First-principles data

DFT-LDA gives the (010) facet of RbBr₂Cl [Cm] (thickness t = 12.8 Å) an ionization potential (IP) of 6.55 eV.